Simulation summary

formula & symmetry & case & functional & density of states within about 0.4 eV of the Fermi level [states/eV per atom] \\
\hline
rock-salt ScS & - & Li$_{Sc}$, 25% Li doping & DFT-PBEsol & 0.273 \\
Y$_2$RhSi$_2$ (yttrium rhodium silicide) & C2/m, No. 12 & Ag$_{Rh}$, 1 of 6 replaced & DFT (r2SCAN) & 0.578 \\
HfZrMoN$_3$ (hafnium zirconium molybdenum nitride) & P$\bar{6}$m2, No. 187 & V$_{Mo}$ (q = 0), supercell size: 48 atoms & MS-B86bl & 0.474 \\
face-centered cubic Al & - & Ta$_{Al}$, 6.25% Ta doping & DFT (r2SCAN) & 0.420 \\